First-principles data

orthorhombic Nb₂WCo₅Ni₄ (Pmm2) | SevenNet-l3i5 (machine-learned potential) (remark: without LO-TO splitting) | highest zone-center phonon: 267 cm-1
monoclinic Ba₂PbZr₃O₉ (C2), +2.4% equibiaxial strain in (100) | DFT-LDA | calculated band gap: 3.14 eV
orthorhombic Zr₂MnNi₂ (Immm) | SCAN (remark: doubtful: it includes the strain energy of another functional's geometry) | formation energy: -0.39 eV/atom
tetragonal FeCoAl (I4mm), keeping the FeCoGa lattice | r2SCAN meta-GGA | density of states within about 0.2 eV of the Fermi level: 0.502 states/eV per atom | mean Fermi velocity: 4.748 10⁵ m/s | spin polarisation near the Fermi level: -39.84 % | largest spin moment on one atom: 2.790 μB
tetragonal MgPb₃S₂SeTe (I4mm), +1.6% [110] uniaxial strain | DFT (PBEsol) | median energy of the optical transitions: 2.685 eV | energy relative to the unstrained cell: 1.203 meV/atom | uniaxial stress, positive in tension: 0.897 GPa
tetragonal Co₃Pt (I4/mmm) | MACE-MPA-0 (machine-learned potential) (remark: without LO-TO splitting) | highest zone-center phonon: 224 cm-1
cubic CrCo₃ (Pm3̄m) | BEEF-vdW | elastic constant C44: 187.9 GPa | Poisson's ratio (Hill average): 0.253 | longitudinal speed of sound in a polycrystal: 7.082 km/s | transverse speed of sound in a polycrystal: 4.073 km/s | elastic Debye temperature: 613.1 K
PtInSi (P4/nmm), -0.75% uniaxial strain along [110] | TM | density of states within about 0.2 eV of the Fermi level: 0.313 states/eV per atom
rhombohedral ScPd₂Ga₄ (R3̄m) | r2SCAN meta-GGA | volume: 16.7 Å³/atom
C16H11ISe (P1) | rVV10 | volume: 11.5 Å³/atom
orthorhombic TcPt₃O₆ (Cmmm), +1.5% equibiaxial strain in (010) | r2SCAN meta-GGA | calculated band gap: 0.00 eV
Si2CGe (Cmm2) | DFT (PBEsol) | density of states within about 0.4 eV of the Fermi level: 0.084 states/eV per atom
monoclinic RuIrNi₃Al₅ (Cm) | SevenNet-0 (machine-learned potential) | volume: 14.0 Å³/atom
tetragonal EuCu₉Sn₄ (I4/mcm) | PBE+U | formation energy: -0.14 eV/atom
monoclinic BaGe₃Te₄ (Pm), -0.75% equibiaxial strain in (100) | HSE06 hybrid DFT | calculated band gap: 0.82 eV
orthorhombic Pt₅ZnAl₂ (Cmmm), keeping the Ni₅ZnAl₂ lattice | DFT (PBEsol) | reflectance at 589 nm: 55.00 % | refractive index at 589 nm: 4.537 | extinction coefficient at 589 nm: 3.110 | refractive index at 193 nm: 1.923 | extinction coefficient at 193 nm: 1.687